Calculated properties

formula  system  method  remark  quadrupole coupling C_Q of ¹⁷O [MHz]
reduced-density amorphous InGaZnO4 (ρ = 5.53 g cm⁻³)  O atom (bonded to 1 In and 3 Zn at 1.99 to 2.20 Å), defect-free, melt-quenched sample 4  LAK on r2SCAN geometries  such values missed their lab check; a learned potential made the glass  -1.66